When Ag4SrCS (P-6m2) is calculated with SevenNet-l3i5 (machine-learned potential) (remark: without LO-TO splitting), the maximum zone-center phonon frequency (no LO-TO splitting) is 405 1/cm. When a sheet of cobaltous chloride (CoCl₂) is calculated with DFT-LDA (remark: without LO-TO splitting), the maximum zone-center phonon frequency (no LO-TO splitting) is 279 1/cm. We ran PET-OMAD-S (machine-learned potential) on Lu₃ZrSe₄ (Pm3̄m, cubic) (remark: without LO-TO splitting) and found that its maximum zone-center phonon frequency (no LO-TO splitting) is 200 1/cm. We ran PET-OMat-S (machine-learned potential) on MoAg (Pm3̄m, cubic) (remark: without LO-TO splitting) and found that its maximum zone-center phonon frequency (no LO-TO splitting) is 166 1/cm.